Compound, Case, Functional, Remark, Segregation energy from the film's middle (negative if favorable) [eV per La]
"slab model of the antipolar orthorhombic Pbca ZrO2 (001) surface (free-standing, 6 cation layers)", "Miller indices on a 10.1 × 5.3 × 5.1 Å lattice, bare, 1 La dopant(s) on Zr sites + 1 H interstitial(s) per 53 Å², dopants in the first cation plane", r²SCAN+rVV10, this method missed its lab check; includes a lasting rearrangement of the host; includes a rearrangement of a face with the dopants in the middle, -2.576